With HSE06 hybrid DFT, we obtain for the C–La complex (C_Al–La_Al) in alpha-alumina [R-3c, #167] (in its lowest form at each charge) (remark: the supercell may bias an open shell's anisotropy; not checked against measurements) a formation energy change ΔE_form of the defect in charge state 0 for a -1.5% hydrostatic change in cell volume of 480 meV, a formation energy change ΔE_form of the defect in charge state 0 for a +1.5% hydrostatic change in cell volume of -480 meV, a formation enthalpy change of the defect in charge state 0 with -2% equibiaxial strain in the (001) plane of 1390 meV, a formation enthalpy change of the defect in charge state 0 with +2% equibiaxial strain in the (001) plane of -1387 meV, a formation enthalpy change of the defect in charge state 0 with uniaxial loading along [100] to -1% strain, preferred orientation of 174 meV and a formation enthalpy change of the defect in charge state 0 with uniaxial loading along [100] to +1% strain, preferred orientation of -352 meV.